Simulation summary

compound & symmetry & case & expt. & theory & remark & result \\
\hline
Hf4AsN4Te & P2/m & - & - & r2SCAN & - & bulk modulus B$_0$ 156 GPa \\
CoRhGa2 & Fm-3m & - & - & r2SCAN & - & maximum on-site magnetic moment 1.20 μ_B; magnetization 0.00 T; absolute DOS spin polarization at E$_F$ 0.00 %; energy change from FM to the most stable non-FM ordering -104 meV per magnetic atom \\
BeAlSiAs3 & C2 & - & - & r2SCAN & - & E$_f$ -0.37 eV/atom \\
AlSiCN & P3m1 & - & - & DD-r2SCANH & - & offset of the lowest direct gap above the band gap computed with DD-r²SCANH 1.01 eV \\
Ag1 C32 Co8 Li7 O32 & Cm, no. 8 & - & - & r2SCAN & - & D$_{calc}$ 1.90 g/cm^3; decomposition energy (negative if stable) 342 meV/atom; cohesive energy (E$_{coh}$) 5.64 eV/atom \\
InAlSiO5 & Pnma & - & - & r2SCAN & - & calculated band gap 3.58 eV \\
K2 O7 Pb2 Ti2 & P$\bar{3}$, no. 147 & - & - & DD-r2SCANH with spin-orbit coupling & - & calculated band gap 5.10 eV \\
Cd2 Ga1 N4 Ta1 & I$\bar{4}$2m, no. 121 & - & - & r2SCAN & - & V/N 14.1 Å³ per atom \\
Zn2SiO4 & R-3 & - & - & the study of doping limits (r2SCAN, against HSE06's band edges) & - & p-type pinning energy relative to the VBM 1.06 eV \\
W$_2$Co$_3$Si Laves phase(20$\bar{2}$1) & - & non-spin-polarized & - & PBEsol & - & specific surface energy 3.27 J/m² \\
rock-salt PrN & Fm$\bar{3}$m, no. 225 & - & formation enthalpy -327 kJ/mol (rock salt) & r2SCAN & - & E$_f$ -1.50 eV/atom \\
C12 Ge1 Si11 & Pm, no. 6 & - & - & HSE06+D3 & - & calculated band gap 3.05 eV \\
Au1 Nb2 & Cmme, no. 67 & - & - & r2SCAN & - & V/N 17.8 Å³ per atom \\
Al2 Pt3 Si4 & P$\bar{3}$m1, no. 164 & - & - & r2SCAN & - & bulk modulus B$_0$ 163 GPa \\
Pd2Ta5Mo2N6 & R3m & - & - & r2SCAN+rVV10 & - & V/N 11.5 Å³ per atom \\
Co1 Ga2 Ru1(331) & Fm$\bar{3}$m, no. 225 & - & - & r2SCAN & - & specific surface energy 1.77 J/m² \\
Bi11 Cu12 Gd1 S36 Sr12(111) & Pm, no. 6 & - & - & r2SCAN & perhaps lowered by a distortion & specific surface energy 0.50 J/m² \\
Cs1 O8 Ti5 & P1, no. 1 & - & - & r2SCAN & - & V/N 13.0 Å³ per atom \\
Rb5Ti3ON5 & Ima2 & - & - & r2SCANh & - & calculated min. direct gap 2.98 eV; D$_{calc}$ 3.78 g/cm^3; decomposition energy (negative if stable) 27 meV/atom \\
As2 S3(11$\bar{2}$1) & P6$_3$cm, no. 185 & - & - & r2SCAN+rVV10 & - & specific surface energy 0.35 J/m² \\
Al6 Cr1 Mo2 Si2 V1 & P1, no. 1 & - & - & r2SCAN & - & net spin moment 0.00 μB/atom \\
H3 Ni4 & I4/mmm, no. 139 & - & - & r2SCAN & - & V/N 6.9 Å³ per atom \\
Hf1 Ru1 Te1(110) & F$\bar{4}$3m, no. 216 & - & - & r2SCAN & - & r2SCAN E$_{ads}$(CH$_4$, molecular) -0.25 eV \\
Ba4 Pt1 Se3 & Pm$\bar{3}$m, no. 221 & - & - & r2SCAN+rVV10 & - & net spin moment 0.00 μB/atom \\